crystal, case, theory, remark, result
amorphous InGaO_x (In/Ga = 1/2), "O atom (bonded to 3 Ga; 3.84 Å from the defect) at interstitial H (charge -1; as a hydroxyl; nearest metals Ga at 2.5 Å, Ga at 2.6 Å, In at 2.6 Å, Ga at 2.8 Å and In at 2.8 Å)", HSE06 on r²SCAN geometries, "such values missed their lab check; a learned potential made the glass; metals trap two of the electrons, and in HSE06 such forms are almost never as stable as charge +1; includes a lasting rearrangement of the glass", quadrupole coupling C_Q of ¹⁷O 4.98 MHz
amorphous GaZnO_x (Ga/Zn = 5/1), "O atom (of a hydroxyl; neighbours Ga at 1.89 Å (which has 4 O), Ga at 1.90 Å (4 O); H at 0.991 Å; 0.99 Å from the defect) at interstitial H (charge +1; as a hydroxyl; nearest metals Ga at 2.4 Å, Ga at 2.5 Å, Ga at 2.7 Å, Ga at 3.1 Å and Ga at 3.4 Å)", LAK on r²SCAN geometries, such values missed their lab check; a learned potential made the glass; includes a lasting rearrangement of the glass, quadrupole coupling C_Q of ¹⁷O 6.91 MHz; field-gradient asymmetry η 0.56
amorphous InZnO_x (In/Zn = 1/5), "O atom (bonded to 1 In and 3 Zn; 2.41 Å from the defect) at interstitial H (charge -1; as H on metal; nearest metals Zn at 1.6 Å, Zn at 1.6 Å, Zn at 2.6 Å, Zn at 2.7 Å and Zn at 2.9 Å)", LAK on r²SCAN geometries, such values missed their lab check; a learned potential made the glass; the structure isn't a minimum in HSE06; usually not the lowest form at this charge; includes a lasting rearrangement of the glass, quadrupole coupling C_Q of ¹⁷O 5.40 MHz
amorphous oxide with a metal composition of In:Ga:Zn = 1:2:1, "O atom (bonded to 2 In, 1 Ga and 1 Zn; to 1 In, 1 Ga and 1 Zn without the defect; 3.05 Å from the defect) at an O vacancy holding one H (charge -1; as H on metal; the missing O was bonded to 2 In and 1 Ga; nearest metals Zn at 1.6 Å, Ga at 1.7 Å, In at 2.3 Å, In at 2.5 Å and In at 3.7 Å)", HSE06 on r²SCAN geometries, "such values missed their lab check; a learned potential made the glass; metals trap two of the electrons, and in HSE06 such forms are almost never as stable as charge +1", quadrupole coupling C_Q of ¹⁷O 2.67 MHz
amorphous GaZnO_x (Ga/Zn = 1/5), "O atom (bonded to 1 Ga and 3 Zn; 4.00 Å from the defect) at interstitial H (charge -1; as H on metal; nearest metals Zn at 1.7 Å, Zn at 1.7 Å, Zn at 2.2 Å, Zn at 2.8 Å and Zn at 3.4 Å)", DFT (r2SCAN), such values missed their lab check; a learned potential made the glass; usually not the lowest form at this charge, quadrupole coupling C_Q of ¹⁷O 1.64 MHz; field-gradient asymmetry η 0.89
a-Ga2O3, "O atom (bonded to 3 Ga at 1.86 to 1.90 Å) (the higher in coupling of 2 such), quenched sample no. 8, free of defects", r²SCAN with semicore states, such values missed their lab check; a learned potential made the glass, quadrupole coupling C_Q of ¹⁷O 6.00 MHz
amorphous oxide with a metal composition of In:Ga:Zn = 1:1:4, "O atom (bonded to 1 In, 1 Ga and 1 Zn at 1.81 to 2.20 Å), quenched sample no. 5, free of defects", LAK on r²SCAN geometries, such values missed their lab check; a learned potential made the glass, quadrupole coupling C_Q of ¹⁷O 3.83 MHz
amorphous In-Zn oxide (In:Zn = 1:2), "O atom (bonded to 2 In and 2 Zn; 3.41 Å from the defect) at an O vacancy with one H 2.9 Å away (charge -1; as H on metal; the missing O was bonded to 4 Zn; the metals nearest to the vacant site are Zn at 1.5 Å, Zn at 1.6 Å, Zn at 1.8 Å, Zn at 2.3 Å and Zn at 3.2 Å)", HSE06 on r²SCAN geometries, "such values missed their lab check; a learned potential made the glass; it may ionize in a larger cell; metals trap two of the electrons, and in HSE06 such forms are almost never as stable as charge +1", quadrupole coupling C_Q of ¹⁷O 1.96 MHz
amorphous oxide with a metal composition of In:Ga:Zn = 5:1:3, "O atom (bonded to 3 In; to 4 In without the defect; 3.39 Å from the defect) at interstitial H (charge +1; as a hydroxyl; nearest metals Ga at 2.3 Å, In at 2.5 Å, Ga at 2.8 Å, In at 2.9 Å and Zn at 3.0 Å)", HSE06 on r²SCAN geometries, such values missed their lab check; a learned potential made the glass; includes a lasting rearrangement of the glass, quadrupole coupling C_Q of ¹⁷O 4.69 MHz
amorphous GaZnO_x (Ga/Zn = 1/2), "O atom (bonded to 1 Ga and 3 Zn; 3.09 Å from the defect) at an O vacancy holding one H (charge +1; as H on metal; the missing O was bonded to 4 Zn; nearest metals Zn at 1.7 Å, Zn at 1.9 Å, Zn at 2.1 Å, Zn at 2.4 Å and Zn at 3.4 Å)", HSE06 on r²SCAN geometries, such values missed their lab check; a learned potential made the glass, quadrupole coupling C_Q of ¹⁷O 2.23 MHz
amorphous In-Ga oxide (In:Ga = 1:1), "O atom (bonded to 2 In and 2 Ga; 2.52 Å from the defect) at an O vacancy holding two H (charge +2; as one H on metal and a hydroxyl; the missing O was bonded to 3 In and 1 Ga; nearest metals In at 2.0 Å, In at 2.2 Å, Ga at 2.4 Å, In at 2.8 Å and In at 3.8 Å)", DFT (r2SCAN), such values missed their lab check; a learned potential made the glass, quadrupole coupling C_Q of ¹⁷O -3.05 MHz; field-gradient asymmetry η 0.71
amorphous In-Ga oxide (In:Ga = 2:1), "O atom (bonded to 3 In; 3.07 Å from the defect) at an O vacancy (charge 0; the missing O was bonded to 1 In and 2 Ga; nearest metals In at 1.5 Å, Ga at 1.9 Å, In at 3.2 Å, Ga at 3.2 Å and Ga at 3.4 Å)", LAK on r²SCAN geometries, such values missed their lab check; a learned potential made the glass; includes a lasting rearrangement of the glass, quadrupole coupling C_Q of ¹⁷O 4.00 MHz